Computed values

According to DFT-PBE, ordered Mg0.5Zn0.5O (R-3m) (uniaxial strain ε = -2% along [1-100]) has an energy relative to the unstrained structure of 3.281 meV per atom and a longitudinal stress in uniaxial tension (+) or compression (−) of -5.027 GPa.